Computed values

## amorphous ternary oxide containing indium and gallium in a mole ratio of 1 to 2, O atom (bonded to 3 In; 2.93 Å from the defect) at interstitial H (charge +1; as a hydroxyl; nearest metals Ga at 2.3 Å, In at 2.4 Å, In at 2.6 Å, Ga at 2.7 Å and In at 2.9 Å)
LAK on r2SCAN geometries results
remark: such values missed their lab check; a learned potential made the glass
C_Q(¹⁷O): 2.80 MHz

## rutile titanium dioxide, Ir_Ti, charge 0, spin 1/2, about C2h symmetry, nucleus: O with 2 Ti at 1.91 to 1.95 Å and 1 Ir at 2.02 Å, 2.02 Å from the atom with the most spin, mean of 2 alike
r2SCAN on HSE06 geometries results
nuclear quadrupole coupling constant of ¹⁷O: -4.97 MHz
net spin within the atom's Voronoi cell: 0.005 electrons

## bare amorphous Al2O3, Cl atom (bonded to Si, and to Al of the surface) of intact adsorbed SiMe3Cl, coverage 0.90 per nm²
r2SCAN ΔSCF on r2SCAN+rVV10 geometries results
remark: not checked against measurements; one small patch, and a learned potential made the glass; at best metastable, as a reacted form is lower
shift in chlorine 2p3/2 binding energy from that of chlorine bonded to silicon in trimethylchlorosilane (TMCS) vapor: 1.05 eV
initial-state part of the Cl 2p3/2 shift (relative to Cl bonded to Si in gaseous SiMe3Cl): 2.06 eV
final-state (screening) part of the Cl 2p3/2 shift (relative to Cl bonded to Si in gaseous SiMe3Cl): -1.01 eV

## α-quartz silica, C_O–Cuᵢ center, spin magnetic moments of 1 and 2 μB in charge states +2 and +1, respectively
HISS results
remark: may be a broken-symmetry spin state; the spin is unsure; such values missed their lab check
E_rel (q = +2, from the q = +1 geometry): 1.23 eV
E_rel (q = +1, from the q = +2 geometry): 1.18 eV

## bare In0.5Ga0.5As(110), surface Ga atom (bonded to 3 As, and to 2 O of the adsorbate; 2.1 Å below the adsorbate-free surface's top heavy atom) beside reacted O3 (split into O2 (on As and Ga) and O (on As and Ga)), coverage 0.69 per nm²
r2SCAN on r2SCAN+rVV10 geometries results
remark: the alloy is an ordered stand-in; other products may be lower
ground-state Bader charge of Ga: 1.20 e
Bader charge of Ga with the core hole (hole charge included): 1.22 e

## one In atom filling a single Si vacancy 1.9 Å beneath the Co/Si-terminated (110) facet of CoSi₂
BEEF-vdW on rescaled rev-vdW-DF2 geometries results
remark: the same calculation in rev-vdW-DF2 missed its lab check on pure metals
formation energy of substitutional In at the Si site relative to InH₃(g) − 3/2 H₂(g) and Si(s): -0.02 eV
segregation energy ΔE_seg referenced to a like site 3.8 Å beneath the surface (negative values favour this site): 0.00 eV

## (0001) surface of β-Si₃N₄ with OH and NH coverages of 6.0 and 6.0 nm⁻², Zr atom (bonded to 4 Cl, and to O of the surface) of intact adsorbed ZrCl4, surface coverage 0.67 nm⁻²
r2SCAN on r2SCAN+rVV10 geometries results
remark: the surface is metastable, as it has a lower form; a bond of the surface opens
ground-state Bader charge of Zr: 2.45 e
Bader charge of Zr with the core hole (hole charge included): 2.40 e
ΔN_Bader of the adsorbate (core-hole state minus ground state, overestimates charge transfer): 0.28

## decomposition of surface-bound RhCl(CO)₂ to surface-bound Rh(CO)₂ and Cl on Rh(211) with 7.5 coadsorbed NH per nm², 1.07 nm² of surface per periodic cell
r2SCAN+rVV10//rev-vdW-DF2 results
remark: the same calculation in rev-vdW-DF2 missed its lab check on clean surfaces' barriers; the layer rearranges into a higher form than its reference, and a lower one may exist; an adsorbed state may be short-lived; the slab's lower magnetic state isn't used
reaction barrier measured from the adsorbed reactant: 0.00 eV

## hydroxylated rutile SnO₂(110) with terminal OH at 4.7 nm⁻² and bridging OH at 4.7 nm⁻², reaction O-H* + InEt3 → O-InEt2* + C2H6 (first ligand exchange), cell cross-section 1.29 nm² parallel to the surface
r2SCAN+rVV10 results
remark: charge probably enters the slab's conduction band, so it's sensitive to the k-mesh and method; other bonds change too; sensitive to the slab's thickness
ZPE shift of the forward reaction barrier, from the adsorbed state: -0.11 eV

## hydroxylated monoclinic ZrO2(-111), with 4.5 bridging OH per nm², band of the Zr-O stretch of O bonded to Hf and Zr (mixed with the antisymmetric Zr-O stretch of O bonded to Hf and three Zr; one mode per cell) at the reacting site before the step O-H* + O-HfCl3* → (O)2HfCl2* + HCl (earlier: HfCl4 binds at O-H and loses Cl as HCl), 1.3 nm² cell
DFT (PBEsol) results
mean bond distance of the stretching bonds: 2.004 angstrom

## unmodified cobalt (0001), ordered monolayer of the phosphonic acid C18H39O3P (R-PO(OH)2 → RPO3H* + ½ H2, R = octadecyl), 4.76 molecules/nm², 1 per cell
rev-vdW-DF2 results
remark: this kind of calculation missed its lab check; such changes were mostly too negative
ΔΦ: -1.62 eV

## OCHCH₂CO* → OCCH₂CO* + H* on Ir(100)
RPBE//rev-vdW-DF2 results
remark: not checked against measurements
reaction energy at infinite separation of the adsorbed species: -0.50 eV

## Al(CH₃)₃* ⟶ Al(CH₃)₂* + CH₃* on Al/Ni-terminated NiAl(110) with a PF₃ areal density of 3.2 per nm², 0.94 nm² of surface per periodic cell
rev-vdW-DF2 results
TS Al···C distance (bond cleavage): 2.77 angstrom
magnitude of the imaginary frequency at the transition state in the rigid-slab approximation: 53 cm^-1
net atomic Bader charges summed over the adsorbate in the transition state: 0.31 e
ZPE correction to E_a,fwd: -0.01 eV

## reaction Ru(acac)2(CO)2* + O* → Ru(acac)2(CO)* + CO2* on Ru(0001) precovered with 7.5 O per nm², 1.59 nm² cell, acac: acetylacetonate
rev-vdW-DF2 results
remark: this method missed its lab check on clean surfaces' barriers; only an estimate, as no saddle converged
activation energy E_a (reference: reactants adsorbed separately): 1.78 eV

## Si vacancy near the interface of HfO₂/SiO₂ on Si (110), 6.5 Å into the Si from interface 4, the lower (110) face of Si against SiO2, at a site bonded to 4 Si
hybrid DFT (HSE06) results
remark: one site in one model; a nearby site is lower; a lower state of another sort isn't counted; this method missed its lab check
thermodynamic charge-state transition energy (+1/0) from the top of the silicon valence band: 0.05 eV
(+1/0) charge transition level below the CBM of Si: 1.07 eV
E(+1/0) − E_V, with E_V of amorphous HfO₂: 2.62 eV
(+1/0) charge transition level below the CBM of amorphous HfO₂: 2.93 eV
E(+1/0) − E_V, with E_V of amorphous SiO₂: 3.63 eV
(+1/0) charge transition level below the CBM of amorphous SiO₂: 3.84 eV

## indium interstitial in amorphous W₃₉Si₂₃N₃₈, initial guess: largest voids, structure relaxed, mean across sites
DFT (r2SCAN) results
remark: this method missed its lab check; a learned potential made the glass; other atoms move most in some hops; single hops understate the barrier to diffusion
migration barrier of the lowest-energy single hop, relative to its starting site: 2.59 eV
solution energy at the easiest hop's saddle against bulk In: 3.36 eV

## zincblende indium phosphide, Be_In–P_In center, charge -1, Cs symmetry, local vibrational mode: the 4th highest of 13 found about its light atoms
DFT (r2SCAN) results
remark: further local modes may be missing; the cell may be too small; may lie within the host's longitudinal optical band
harmonic vibrational frequency: 353 cm^-1

## ordered Hf₀.₅Zr₀.₅O₂ (space group Pc), Ag_Hf, spin magnetic moments of 1 and 0 μB in charge states -2 and -3, respectively
DFT (r2SCAN) results
remark: the host also self-traps holes; from an extrapolated curve; such barriers missed their lab check, and real ones can be far lower
classical hole capture barrier at charge -3 from the configuration coordinate diagram: 0.61 eV

## clean GaN(101̄0), Cl atom (bonded to Si; Cl-Si 2.03 Å) of intact adsorbed Si2Cl6, surface coverage 1.01 nm⁻²
PBEsol ΔSCF on r2SCAN+rVV10 geometries results
remark: its lab check passed, but had no case like this; partly dissociated, with a bond stretched by over 18%; at best metastable, as a reacted form is lower
Cl 2p3/2 core ionization energy (relative to the vacuum level of the surface with no adsorbate, calibrated using one experimental peak): 205.23 eV

## MgSiO₃ (amorphous), reaction Mg-O + NH3 → Mg-NH2 + H-O of one molecule with one Mg-O bond, for cleavage of one typical Mg–O bond of length 2.09 Å, Mg center bound to 5 O, departing O bound to 1 Si and 3 Mg, angles at O of 91°, 95° and 104° to the bond
r2SCAN on r2SCAN+rVV10 geometries results
remark: not checked against measurements; a learned potential made the glass; other bonds change too; the search is unsure in glasses with a metal
E(pre-reaction complex) − E(empty glass) − E(free molecule): 2.13 eV

## inward diffusion of O at the Si-terminated ZrSi2(021) surface, axes c < a < b, the most weakly bound atom of an adsorbed layer of 4.9 O atoms/nm² (3 per cell), with the others left on the surface, from its most stable site on the surface to that up to 2.58 Å deep
r2SCAN+rVV10 on rescaled rev-vdW-DF2 geometries results
remark: not checked against measurements
overall ΔE‡ (no ZPE correction): 1.88 eV

## gaseous SiHClI2, name: chlorodiiodosilane
G0W0@ωB97X-D3(BJ)//ωB97X-D3(BJ) results
remark: not checked against measurements
electron binding energy of occupied level 9, numbered downward from the highest with degenerate levels taken together: 21.4 eV
electron binding energy of occupied level 10, numbered downward from the highest with degenerate levels taken together: 22.2 eV
electron binding energy of occupied level 11, numbered downward from the highest with degenerate levels taken together: 25.9 eV

## the reaction NH3* + F* → NH2* + HF* on Si/Ti-terminated C54-TiSi2(131) (axes a < b < c)
optB88-vdW//rev-vdW-DF2 results
remark: the same calculation in rev-vdW-DF2 missed its lab check
activation energy E_a (reference: reactants adsorbed separately): 1.90 eV

## diamond cubic silicon (space group Fd3̄m), Ga_Si–Sn_Si center, spin magnetic moments of 1 and 0 μB in charge states 0 and -1, respectively
DD-r2SCAN results
remark: the pair isn't bound at some charges; the carrier changes its orbital on the way; from an extrapolated curve; such barriers missed their lab check, and real ones can be far lower
classical barrier for electron capture at charge state 0 (configuration-coordinate diagram): 0.95 eV
Marcus barrier height for electron trapping at the defect with charge 0: 1.47 eV
hole capture barrier from Marcus theory (initial charge state -1): 0.02 eV